Computed values

- O vacancy close to the Al0.25Ga0.75N(0001)/Al2O3 interface, 4.7 Å deep in a-Al2O3 on N-face Al0.25Ga0.75N (000-1), interface 2, 3 Al neighbours, Fermi level at the Al0.25Ga0.75N valence-band maximum, chemical potential from the O2 molecule: HISS (remark: one site in one model; not checked against measurements) defect formation energy in charge state +1 3.16 eV, defect formation energy in charge state 0 6.71 eV